We ran r²SCAN ΔSCF on r²SCAN+rVV10 geometries on a surface Hf atom (bonded to 6 O, and to F of the adsorbate; 1.0 Å below the adsorbate-free surface's top heavy atom; one of 2 alike) beside the adsorbed product of the step MoF6 → MoF5* + F* on bare monoclinic-phase HfO₂ (1̄11) substrate (adsorbate coverage of 0.76 per nm²) (remark: its lab check passed, but had no case like this; the product may have lower forms; less sure for a transition metal in a compound) and found that its ΔEB(Hf 4f7/2) relative to the substrate line is 0.46 eV, its Hf 4f7/2 initial-state shift vs. the substrate line is 0.34 eV and its Hf 4f7/2 XPS shift due to final-state effects, measured from the substrate's own peak is 0.12 eV.